Simulation summary

Task: estimate the r2SCAN molecular dynamics result for the recoil ejection of OH from the surface of α-cristobalite SiO₂(101) with 4.9 F per nm², after adding 0.6 HF per nm² (kick along the outward normal to the group OH as a whole, which has 1 O-Si bond to the surface and whose O lies 0.61 Å below the highest atom, 1.63 nm² cell at 0 K, one trajectory after a recoil of 8.219 eV).
Answer: force pulling the OH fragment back toward the surface at 95.81 fs 0.05 eV/Å and force pulling the OH fragment back toward the surface at 122.81 fs -0.01 eV/Å